Calculated properties

We ran DFT-r2SCAN on a Ga atom (bonded to 4 O; 3.23 Å from the defect) at an O vacancy holding one H (charge -1; as H on metal; the missing O was bonded to 2 In and 1 Ga; nearest metals In at 1.4 Å, In at 1.9 Å, Ga at 2.2 Å, In at 3.4 Å and In at 3.4 Å) in amorphous indium-gallium oxide (2:1 In:Ga) (remark: such values missed their lab check; a learned potential made the glass; metals trap two of the electrons, and in HSE06 such forms are almost never as stable as charge +1) and found that its quadrupole coupling C_Q of ⁷¹Ga is 22.2 MHz and its field-gradient asymmetry η is 0.54.
We ran LAK on r2SCAN geometries on a Ga atom (bonded to 4 O; 2.52 Å from the defect) at interstitial H (charge +1; as a hydroxyl; nearest metals Zn at 2.4 Å, In at 2.5 Å, Ga at 2.5 Å, Ga at 2.5 Å and Zn at 2.6 Å) in a-In–Ga–Zn–O with cation ratio In:Ga:Zn = 2:1:2 (remark: such values missed their lab check; a learned potential made the glass) and found that its quadrupole coupling C_Q of ⁷¹Ga is 23.9 MHz.
When a Ga atom (bonded to 4 O; 3.92 Å from the defect) at an O vacancy (charge 0; the missing O was bonded to 1 In, 1 Ga and 1 Zn; nearest metals Zn at 1.6 Å, Ga at 1.8 Å, In at 2.5 Å, Zn at 2.6 Å and In at 3.1 Å) in InGaZnO4 (amorphous, low density, 5.24 g/cm³) is calculated with HSE06 on r2SCAN geometries (remark: such values missed their lab check; a learned potential made the glass), the quadrupole coupling C_Q of ⁷¹Ga is -11.7 MHz.
We ran HSE06 on r2SCAN geometries on a Ga atom (bonded to 4 O; 3.97 Å from the defect) at an O vacancy (charge +2; the missing O was bonded to 2 In, 1 Ga and 1 Zn; nearest metals Zn at 2.1 Å, In at 2.5 Å, In at 2.5 Å, Ga at 2.7 Å and In at 3.5 Å) in a-In–Ga–Zn–O with cation ratio In:Ga:Zn = 3:1:1 (remark: such values missed their lab check; a learned potential made the glass; includes a lasting rearrangement of the glass; the sign means little, as η is near 1) and found that its quadrupole coupling C_Q of ⁷¹Ga is 19.6 MHz.
We ran DFT-r2SCAN on a Ga atom (bonded to 3 O and 1 H; to 4 O without the defect; 1.73 Å from the defect) at an O vacancy holding one H (charge +1; as H on metal; the missing O was bonded to 3 Ga; nearest metals Ga at 1.7 Å, Ga at 2.0 Å, Ga at 2.2 Å, Ga at 3.5 Å and Ga at 3.5 Å) in a-In–Ga–Zn–O with cation ratio In:Ga:Zn = 1:3:2 (remark: such values missed their lab check; a learned potential made the glass) and found that its quadrupole coupling C_Q of ⁷¹Ga is 37.0 MHz and its field-gradient asymmetry η is 0.75.
We ran DFT-r2SCAN on a Ga atom (bonded to 5 O; 2.40 Å from the defect) at an O vacancy holding two H (charge +2; as one H on metal and a hydroxyl; the missing O was bonded to 1 In and 2 Ga; nearest metals Ga at 2.0 Å, In at 2.0 Å, Ga at 2.5 Å, Zn at 3.5 Å and Ga at 3.5 Å) in a-In–Ga–Zn–O with cation ratio In:Ga:Zn = 2:3:1 (remark: such values missed their lab check; a learned potential made the glass) and found that its quadrupole coupling C_Q of ⁷¹Ga is -14.5 MHz and its field-gradient asymmetry η is 0.68.
When a Ga atom (bonded to 5 O at 1.83 to 2.01 Å) in amorphous In-Ga-Zn oxide (In:Ga:Zn = 4:2:3) (defect-free, quenched sample 5) is calculated with r2SCAN with semicore states (remark: such values missed their lab check; a learned potential made the glass), the quadrupole coupling C_Q of ⁷¹Ga is 10.1 MHz.
We ran HSE06 on r2SCAN geometries on a Ga atom (bonded to 4 O; 3.09 Å from the defect) at interstitial H (charge +1; as a hydroxyl; nearest metals Ga at 2.4 Å, Ga at 2.5 Å, Ga at 2.7 Å, Ga at 3.1 Å and Ga at 3.3 Å) in non-crystalline Ga2O3 (remark: such values missed their lab check; a learned potential made the glass; includes a lasting rearrangement of the glass) and found that its quadrupole coupling C_Q of ⁷¹Ga is 29.9 MHz.
When a Ga atom (bonded to 5 O; 3.11 Å from the defect) at interstitial H (charge -1; as a hydroxyl; nearest metals Ga at 2.3 Å, Zn at 2.8 Å, Ga at 3.0 Å, Ga at 3.1 Å and Ga at 3.1 Å) in amorphous gallium-zinc oxide (5:1 Ga:Zn) is calculated with LAK on r2SCAN geometries (remark: such values missed their lab check; a learned potential made the glass; metals trap two of the electrons, and in HSE06 such forms are almost never as stable as charge +1; the sign means little, as η is near 1), the quadrupole coupling C_Q of ⁷¹Ga is 13.8 MHz.
When a Ga atom (bonded to 4 O at 1.82 to 1.91 Å) in a-In–Ga–Zn–O with cation ratio In:Ga:Zn = 1:3:6 (defect-free, quenched sample 1) is calculated with HSE06 on r2SCAN geometries (remark: such values missed their lab check; a learned potential made the glass), the quadrupole coupling C_Q of ⁷¹Ga is 12.4 MHz.
When a Ga atom (bonded to 4 O; 2.56 Å from the defect) at an O vacancy holding one H (charge +1; as H on metal; the missing O was bonded to 1 In, 1 Ga and 1 Zn; nearest metals In at 1.8 Å, Zn at 2.5 Å, Ga at 2.6 Å, In at 3.2 Å and Zn at 3.4 Å) in a-In–Ga–Zn–O with cation ratio In:Ga:Zn = 1:1:4 is calculated with LAK on r2SCAN geometries (remark: such values missed their lab check; a learned potential made the glass), the quadrupole coupling C_Q of ⁷¹Ga is -22.3 MHz.
We ran r2SCAN with semicore states on a Ga atom (bonded to 5 O at 1.88 to 2.12 Å) in amorphous indium-gallium oxide (3:1 In:Ga) (defect-free, quenched sample 1) (remark: such values missed their lab check; a learned potential made the glass) and found that its quadrupole coupling C_Q of ⁷¹Ga is -19.5 MHz.
We ran HSE06 on r2SCAN geometries on a Ga atom (bonded to 4 O; 3.77 Å from the defect) at interstitial H (charge -1; as H on metal; nearest metals Zn at 1.7 Å, In at 2.0 Å, Zn at 3.0 Å, In at 3.0 Å and Zn at 3.5 Å) in a-In–Ga–Zn–O with cation ratio In:Ga:Zn = 2:1:3 (remark: such values missed their lab check; a learned potential made the glass; usually not the lowest form at this charge) and found that its quadrupole coupling C_Q of ⁷¹Ga is -9.8 MHz.
When a Ga atom (bonded to 4 O; 2.61 Å from the defect) at interstitial H (charge +1; as a hydroxyl; nearest metals In at 2.6 Å, Ga at 2.6 Å, In at 2.7 Å, Ga at 2.8 Å and In at 2.8 Å) in a-In–Ga–Zn–O with cation ratio In:Ga:Zn = 2:1:1 is calculated with HSE06 on r2SCAN geometries (remark: such values missed their lab check; a learned potential made the glass; the sign means little, as η is near 1), the quadrupole coupling C_Q of ⁷¹Ga is -20.0 MHz.
When a Ga atom (bonded to 4 O; 2.72 Å from the defect) at interstitial H (charge -1; as a hydroxyl; nearest metals Ga at 2.5 Å, Ga at 2.5 Å, Ga at 2.7 Å, Ga at 3.0 Å and Ga at 3.1 Å) in amorphous indium-gallium oxide (1:5 In:Ga) is calculated with HSE06 on r2SCAN geometries (remark: such values missed their lab check; a learned potential made the glass; metals trap two of the electrons, and in HSE06 such forms are almost never as stable as charge +1; includes a lasting rearrangement of the glass), the quadrupole coupling C_Q of ⁷¹Ga is 21.4 MHz.
We ran DFT-r2SCAN on a Ga atom (bonded to 5 O; 2.72 Å from the defect) at interstitial H (charge +1; as a hydroxyl; nearest metals Ga at 2.4 Å, Zn at 2.5 Å, Zn at 2.5 Å, Ga at 2.7 Å and Ga at 2.8 Å) in amorphous gallium-zinc oxide (2:1 Ga:Zn) (remark: such values missed their lab check; a learned potential made the glass) and found that its quadrupole coupling C_Q of ⁷¹Ga is 12.0 MHz and its field-gradient asymmetry η is 0.74.
We ran LAK on r2SCAN geometries on a Ga atom (bonded to 4 O; 3.89 Å from the defect) at interstitial H (charge -1; as a hydroxyl; nearest metals Zn at 2.4 Å, Zn at 2.5 Å, In at 2.8 Å, In at 2.9 Å and In at 2.9 Å) in a-In–Ga–Zn–O with cation ratio In:Ga:Zn = 2:2:1 (remark: such values missed their lab check; a learned potential made the glass; metals trap two of the electrons, and in HSE06 such forms are almost never as stable as charge +1; includes a lasting rearrangement of the glass) and found that its quadrupole coupling C_Q of ⁷¹Ga is 22.5 MHz.
When a Ga atom (bonded to 4 O; 3.91 Å from the defect) at interstitial H (charge -1; as H on metal; nearest metals Zn at 1.7 Å, In at 1.9 Å, Ga at 2.9 Å, Zn at 3.4 Å and Zn at 3.5 Å) in amorphous In-Ga-Zn oxide (In:Ga:Zn = 1:1:2) is calculated with HSE06 on r2SCAN geometries (remark: such values missed their lab check; a learned potential made the glass; usually not the lowest form at this charge), the quadrupole coupling C_Q of ⁷¹Ga is 25.8 MHz.
When a Ga atom (bonded to 4 O at 1.81 to 1.90 Å) in a-In–Ga–Zn–O with cation ratio In:Ga:Zn = 4:1:1 (defect-free, quenched sample 3) is calculated with LAK on r2SCAN geometries (remark: such values missed their lab check; a learned potential made the glass), the quadrupole coupling C_Q of ⁷¹Ga is -16.0 MHz.
When a Ga atom (bonded to 5 O; 3.97 Å from the defect) at interstitial H (charge -1; as a hydroxyl; nearest metals Zn at 2.1 Å, In at 2.4 Å, Zn at 2.5 Å, Zn at 2.6 Å and Zn at 2.9 Å) in a-In–Ga–Zn–O with cation ratio In:Ga:Zn = 5:1:6 is calculated with DFT-r2SCAN (remark: such values missed their lab check; a learned potential made the glass; the structure isn't a minimum in HSE06; it may ionize in a larger cell; metals trap two of the electrons, and in HSE06 such forms are almost never as stable as charge +1; includes a lasting rearrangement of the glass), the quadrupole coupling C_Q of ⁷¹Ga is 10.0 MHz and the field-gradient asymmetry η is 0.25.
When a Ga atom (with a share of the trapped electrons; neighbours O at 1.85, 1.88 and 1.90 Å; nearest metal In at 2.55 Å; 1.7 Å from the defect) at an O vacancy (charge 0; the missing O was bonded to 1 In, 1 Ga and 2 Zn; nearest metals Ga at 1.7 Å, In at 1.9 Å, Zn at 2.4 Å, Zn at 2.9 Å and Zn at 2.9 Å) in amorphous In-Ga-Zn oxide (In:Ga:Zn = 3:1:2) is calculated with HSE06 on r2SCAN geometries (remark: such values missed their lab check; a learned potential made the glass; includes a lasting rearrangement of the glass), the quadrupole coupling C_Q of ⁷¹Ga is -15.9 MHz and the field-gradient asymmetry η is 0.73.
When a Ga atom (bonded to 4 O; 3.92 Å from the defect) at an O vacancy holding one H (charge -1; as H on metal; the missing O was bonded to 2 Ga and 2 Zn; nearest metals Zn at 1.9 Å, Ga at 2.1 Å, Ga at 2.1 Å, Zn at 2.2 Å and Zn at 3.2 Å) in amorphous gallium-zinc oxide (1:1 Ga:Zn) is calculated with DFT-r2SCAN (remark: such values missed their lab check; a learned potential made the glass; metals trap two of the electrons, and in HSE06 such forms are almost never as stable as charge +1), the quadrupole coupling C_Q of ⁷¹Ga is 14.8 MHz and the field-gradient asymmetry η is 0.59.
We ran DFT-r2SCAN on a Ga atom (bonded to 4 O; 3.89 Å from the defect) at interstitial H (charge -1; as H on metal; nearest metals Ga at 1.6 Å, Ga at 1.7 Å, Ga at 2.9 Å, Ga at 3.1 Å and Ga at 3.2 Å) in a-In–Ga–Zn–O with cation ratio In:Ga:Zn = 1:4:1 (remark: such values missed their lab check; a learned potential made the glass; usually not the lowest form at this charge) and found that its quadrupole coupling C_Q of ⁷¹Ga is -17.4 MHz and its field-gradient asymmetry η is 0.69.
We ran HSE06 on r2SCAN geometries on a Ga atom (bonded to 4 O; 2.67 Å from the defect) at an O vacancy (charge +2; the missing O was bonded to 1 In and 2 Ga; nearest metals Ga at 1.8 Å, In at 2.3 Å, Ga at 2.7 Å, Ga at 2.8 Å and In at 3.2 Å) in amorphous indium-gallium oxide (1:1 In:Ga) (remark: such values missed their lab check; a learned potential made the glass; includes a lasting rearrangement of the glass) and found that its quadrupole coupling C_Q of ⁷¹Ga is -26.5 MHz.
We ran LAK on r2SCAN geometries on a Ga atom (bonded to 4 O; 3.51 Å from the defect) at interstitial H (charge -1; as a hydroxyl; nearest metals In at 2.6 Å, In at 2.7 Å, In at 2.9 Å, In at 2.9 Å and Ga at 3.2 Å) in a-In–Ga–Zn–O with cation ratio In:Ga:Zn = 3:2:1 (remark: such values missed their lab check; a learned potential made the glass; it may ionize in a larger cell; metals trap two of the electrons, and in HSE06 such forms are almost never as stable as charge +1) and found that its quadrupole coupling C_Q of ⁷¹Ga is -8.7 MHz.
When a Ga atom (bonded to 4 O; to 5 O without the defect; 3.63 Å from the defect) at interstitial H (charge +1; as a hydroxyl; nearest metals Ga at 2.5 Å, Ga at 2.6 Å, In at 2.7 Å, Ga at 2.7 Å and In at 2.9 Å) in amorphous indium-gallium oxide (1:2 In:Ga) is calculated with LAK on r2SCAN geometries (remark: such values missed their lab check; a learned potential made the glass; includes a lasting rearrangement of the glass), the quadrupole coupling C_Q of ⁷¹Ga is -9.8 MHz.